Calculated properties

PET-MAD-S 1.6 (machine-learned potential) run on orthorhombic ordered PtGe0.5Si0.5 (Pmn2_1), (010)-plane biaxial strain: +0.75% finished: energy relative to the unstrained cell = 1.094 meV/atom, mean in-plane stress, positive in tension = 1.396 GPa
rigid-ion Morse (force field) run on cubic BaTiO3, (111)-plane biaxial strain: +1.2% finished: energy relative to the unstrained cell = 4.226 meV/atom, mean in-plane stress, positive in tension = 4.303 GPa
MACE-MPA-0 (machine-learned potential) run on monoclinic TaMo5N6 (C2/m), (001)-plane biaxial strain: +3% finished: energy relative to the unstrained cell = 35.81 meV/atom, mean in-plane stress, positive in tension = 17.06 GPa
MACE-MPA-0 (machine-learned potential) run on Li16Ta2N8O (R-3), -0.75% biaxial strain in the (0001) plane finished: energy relative to the unstrained cell = 0.561 meV/atom, mean in-plane stress, positive in tension = -1.238 GPa
DFT-PBE run on monoclinic GeBiSbTe4 (P2), (001)-plane biaxial strain: +1.2% finished: energy relative to the unstrained cell = 1.073 meV/atom, mean in-plane stress, positive in tension = 0.457 GPa
rev-vdW-DF2 run on hexagonal ordered Ta0.5Nb0.5Te2 (P-6m2), (0001)-plane biaxial strain: -2% (remark: doubtful) finished: energy relative to the unstrained cell = 9.085 meV/atom
EAM (force field) run on rhombohedral Ag3Cu3Al2 (R-3m), (0001) plane strained biaxially by -3.6%, remaining dimensions unchanged finished: energy relative to the unstrained cell = 27.42 meV/atom, mean in-plane stress, positive in tension = -8.738 GPa
PET-OMat-S (machine-learned potential) run on rhombohedral TaMoC2 (R-3m), (10-10)-plane biaxial strain: +3.6% finished: energy relative to the unstrained cell = 45.54 meV/atom, mean in-plane stress, positive in tension = 17.84 GPa
MACE-MPA-0 (machine-learned potential) run on rhombohedral MnSe (R-3m), (0001)-plane biaxial strain: +1% finished: energy relative to the unstrained cell = 1.214 meV/atom, mean in-plane stress, positive in tension = 0.967 GPa
DFT-PBEsol run on orthorhombic ordered Sn0.5Si0.5O2 (Cmmm), (001)-plane biaxial strain: -0.5% finished: energy relative to the unstrained cell = 0.845 meV/atom, mean in-plane stress, positive in tension = -2.141 GPa
DFT (LDA) run on WS2 (P63/mmc), -1% biaxial strain in the (0001) plane finished: energy relative to the unstrained cell = 3.492 meV/atom, mean in-plane stress, positive in tension = -3.267 GPa
PET-MAD-S 1.6 (machine-learned potential) run on rhombohedral Ti7C3N4 (R3m), (11-20)-plane biaxial strain: +0.75% finished: energy relative to the unstrained cell = 1.863 meV/atom, mean in-plane stress, positive in tension = 3.952 GPa
SevenNet-0 (machine-learned potential) run on monoclinic In5AlP6 (Pm), (001) plane strained biaxially by +1%, remaining dimensions unchanged finished: energy relative to the unstrained cell = 2.178 meV/atom, mean in-plane stress, positive in tension = 1.350 GPa
EAM (force field) run on C15 ZrW2, under uniaxial strain of -1.2% in the [111] direction finished: energy relative to the unstrained cell = 2.258 meV/atom, uniaxial stress, positive in tension = -3.262 GPa
DFT-PBE run on thortveitite (Sc2Si2O7) (C2/m), -1% biaxial strain in the (001) plane finished: energy relative to the unstrained cell = 1.858 meV/atom, mean in-plane stress, positive in tension = -2.325 GPa
SevenNet-0+D3(BJ) (machine-learned potential) run on orthorhombic ordered LiGa0.5Al0.5O2 (C222_1), (001)-plane biaxial strain: -2% finished: energy relative to the unstrained cell = 3.203 meV/atom, mean in-plane stress, positive in tension = -2.306 GPa
DFT-PBEsol run on Cd3HgSTe3 (Pm), +0.5% biaxial strain in the (100) plane finished: energy relative to the unstrained cell = 0.295 meV/atom, mean in-plane stress, positive in tension = 0.370 GPa
Stillinger-Weber (force field) run on zinc-blende ZnS (F-43m), -1% biaxial strain in the (001) plane finished: energy relative to the unstrained cell = 1.154 meV/atom, mean in-plane stress, positive in tension = -0.981 GPa
DFT-PBEsol run on Cu2ZnO4 (I41/a), +1% biaxial strain in the (110) plane, other dimensions held finished: energy relative to the unstrained cell = 2.384 meV/atom, mean in-plane stress, positive in tension = 3.625 GPa
DFT-PBE run on orthorhombic ordered In0.5Ga0.5Se0.5Te0.5 (Fmmm), under uniaxial strain of +3.6% in the [100] direction finished: energy relative to the unstrained cell = 6.549 meV/atom
DFT-PBEsol run on trigonal Mg2AsCl (P3m1), (0001)-plane biaxial strain: -1.2% finished: energy relative to the unstrained cell = 2.219 meV/atom, mean in-plane stress, positive in tension = -1.300 GPa
DFT (LDA) run on trigonal Sc2Ge2Se2S3 (P3m1), (0001)-plane biaxial strain: +1% finished: energy relative to the unstrained cell = 1.699 meV/atom, mean in-plane stress, positive in tension = 1.317 GPa
PET-MAD-S 1.6 (machine-learned potential) run on monoclinic Ag3Cu3Sn2 (Pm), (001) plane strained biaxially by +2.4%, remaining dimensions unchanged finished: energy relative to the unstrained cell = 11.38 meV/atom, mean in-plane stress, positive in tension = 4.365 GPa
HSE06+D3(BJ) run on Cd4HgS5 (Imm2), +3% biaxial strain in the (001) plane, other dimensions held (remark: doubtful: it includes the strain energy of another functional's geometry) finished: energy relative to the unstrained cell = 21.74 meV/atom
PET-MAD-S 1.6 (machine-learned potential) run on rhombohedral ordered Ge2.5Si0.5C (R3m), (0001)-plane biaxial strain: +1% finished: energy relative to the unstrained cell = 1.985 meV/atom, mean in-plane stress, positive in tension = 1.935 GPa
PET-OMat-S (machine-learned potential) run on trigonal Y3C2Br (P-3m1), (0001)-plane biaxial strain: +1.5% finished: energy relative to the unstrained cell = 5.353 meV/atom, mean in-plane stress, positive in tension = 2.867 GPa
MACE-MPA-0 (machine-learned potential) run on orthorhombic ordered PbZr0.5Ti0.5O3 (Amm2), (001)-plane biaxial strain: +4.5% finished: energy relative to the unstrained cell = 41.80 meV/atom, mean in-plane stress, positive in tension = 9.825 GPa
r2SCAN+D3(BJ) run on rutile TiO2, (001)-plane biaxial strain: +0.5% finished: energy relative to the unstrained cell = 0.631 meV/atom, mean in-plane stress, positive in tension = 1.938 GPa
CHGNet 0.3.0 (machine-learned potential) run on BaSrTi2O6 (Fm-3m), -3% uniaxial strain along [001] finished: energy relative to the unstrained cell = 8.159 meV/atom, uniaxial stress, positive in tension = -7.339 GPa
DFT-PBE run on monoclinic ordered Ge0.625Si0.375 (Cm), (001)-plane biaxial strain: -1.5% finished: energy relative to the unstrained cell = 5.281 meV/atom, mean in-plane stress, positive in tension = -2.549 GPa
PBE+D3(BJ) run on brucite-type H2CdO2, (0001)-plane biaxial strain: -0.5% finished: energy relative to the unstrained cell = 0.281 meV/atom, mean in-plane stress, positive in tension = -0.727 GPa
GFN1-xTB (tight binding) run on monoclinic ordered In0.5Ga1.5O3 (Cm), (010)-plane biaxial strain: -1% finished: energy relative to the unstrained cell = 1.714 meV/atom, mean in-plane stress, positive in tension = -2.351 GPa